DFT results

[r²SCAN] amorphous phase of In-Ga-Zn-O with 1:2:1 cation stoichiometry, Ga atom (bonded to 5 O; 3.75 Å from the defect) at an O vacancy holding one H (charge -1; as H on metal; the missing O was bonded to 1 In, 1 Ga and 1 Zn; nearest metals Ga at 1.7 Å, In at 2.1 Å, Zn at 2.5 Å, Ga at 2.9 Å and Ga at 3.1 Å) (remark: such values missed their lab check; a learned potential made the glass; it may ionize in a larger cell; metals trap two of the electrons, and in HSE06 such forms are almost never as stable as charge +1): ⁷¹Ga quadrupole coupling constant (C_Q) = 7.0 MHz, quadrupolar asymmetry = 0.66
[LAK on r2SCAN geometries] amorphous InGaZnO4, Ga atom (bonded to 4 O; 3.01 Å from the defect) at an O vacancy (charge +2; the missing O was bonded to 2 In and 2 Zn; nearest metals Zn at 2.2 Å, In at 2.4 Å, In at 2.4 Å, Ga at 3.0 Å and Zn at 3.5 Å) (remark: such values missed their lab check; a learned potential made the glass; includes a lasting rearrangement of the glass): ⁷¹Ga quadrupole coupling constant (C_Q) = -11.4 MHz